Computed values

Within HISS, missing oxygen atom in a low-density amorphous InGaZnO4 network of 5.53 g/cm³ (mean over sites, Fermi level at the conduction band minimum, against ½O2) (remark: a learned potential made the glass; not checked against measurements) is found to have a formation energy (charge +2) of 4.57 eV.
Within r2SCAN+rVV10, Au grown pseudomorphically on the clean MgO(100) surface is found to have a biaxial misfit strain (positive if stretched) (against its own fcc (100)) of 2.3 %.